Computed values

formula & method & remark & upper-limit estimate of log10(k∞ / s⁻¹) at T = 200 °C \\
\hline
gas-phase reaction TiCl4(SMe2) → TiCl4 + Me2S & a collision-limit estimate on r2SCAN-D4//PBE0-D3(BJ) & not checked against measurements & 12.4 \\